A Fe-for-Ti substitution in anatase TiO2 (charge +1, spin 3/2, about D2d symmetry, nucleus: Ti with 6 O at 1.88 to 2.01 Å, 3.04 Å from the atom with the most spin, mean of 4 alike) was studied in r2SCAN on HSE06 geometries (remark: hardly checked against measurements for such a metal; a lower, rearranged state exists; in a test radical the isotropic part was over 25% off the all-electron value), where its isotropic ⁴⁷Ti hyperfine coupling a equals -1.37 MHz and its axial ⁴⁷Ti hyperfine coupling b (A∥ = a + 2b) equals -0.26 MHz. The Ti vacancy in tetragonal TiSrO3 (charge -3, spin 1/2, about C1 symmetry, nucleus: Ti with 6 O at 1.86 to 2.06 Å, 1.94 Å from the atom with the most spin) was studied in PBEsol on HSE06 geometries (remark: this charge is never the stable one; some of the distortion may be the host's own), where its isotropic ⁴⁷Ti hyperfine coupling a equals 3.39 MHz, its axial ⁴⁷Ti hyperfine coupling b (A∥ = a + 2b) equals -0.64 MHz, its quadrupole coupling eQVzz/h of ⁴⁷Ti equals 27.1 MHz and its net spin on the atom (in its Voronoi cell) equals -0.025 electrons.